First-principles data

1. SrSn5Te6 [C2/m, #12]: GGA-PBEsol theoretical band gap 0.3 eV
2. TaPt3 [Pm-3m, #221], +2% (110) biaxial strain, out-of-plane dimension fixed: TM theoretical band gap 0.0 eV
3. Y3Ir2AgIn3 [P-62m], at 4 GPa: HSE theoretical band gap 0.0 eV
4. Li4Sc3InTe8 [C2/m]: GGA-PBEsol theoretical band gap 0.0 eV
5. TiRuPtAl [I-4m2, #119]: HSE theoretical band gap 0.0 eV
6. dimanganese trisulfide [R-3c, #167]: GGA-PBEsol theoretical band gap 0.0 eV
7. CaB2O4 [Cccm]: DSH theoretical band gap 9.5 eV
8. IrCo3 [Pm-3m, #221], lattice parameters set to IrPd3 values: r2SCAN+rVV10 theoretical band gap 0.0 eV
9. B6PBi3Sb2 [P3m1, #156], uniaxial strain ε = +0.8% along [1-100]: HSEsol theoretical band gap 0.4 eV
10. Ni8Mg [I4/mmm, #139]: PBEsol+SOC theoretical band gap 0.0 eV
11. Bi3SbSe3 [P21/m, #11]: ωB97X theoretical band gap 4.3 eV
12. Au3Al [Immm, #71]: WC theoretical band gap 0.0 eV
13. Nb5Au3 [P4/mmm, #123]: PBEsol+SOC theoretical band gap 0.0 eV
14. GaBr2I [C2/m], at 6 GPa: DD-PBE0 theoretical band gap 3.9 eV
15. NbW3SSe7 [P3m1, #156], pressurized to 4.5 GPa: HSE12s theoretical band gap 0.0 eV
16. cadmium(II) sulfide [P42/mnm, #136]: HSE theoretical band gap 2.4 eV; vs measured: CdS (hexagonal (greenockite)): band gap = 2.42 eV (direct)